Computed values

* IrMnHf2(110) surface (space group #123), slab thickness = 6.7 Å: hybrid DFT (HSE06) vacuum work function 4.08 eV
* GaPt2Mg4Si(11-20) surface (space group #187), slab thickness = 10.8 Å: r2SCAN+SOC vacuum work function 4.28 eV
* MnB(001) surface (space group #63), slab thickness = 8.8 Å: r2SCAN+rVV10 vacuum work function 4.62 eV
* Zr4Mn (space group I4/m), (100) surface, 11.7 Å film: vdW-DF-C09 vacuum work function 2.93 eV
* Sr4Ca3, (110) film, about 10 Å thick ({110} on the underlying cubic axes): DFT-PBEsol vacuum work function 2.62 eV
* ZnRu2O6(001) surface (space group #136), slab thickness = 9.1 Å: hybrid DFT (HSE06) vacuum work function 5.74 eV
* GaPt3, (101) thin film, ca. 9 Å thick, outermost platinum exchanged for cobalt: hybrid DFT (HSE06) vacuum work function 4.82 eV
* Zn6Cu5(010) surface (space group #71), slab thickness = 9.4 Å: DFT-PBEsol vacuum work function 4.43 eV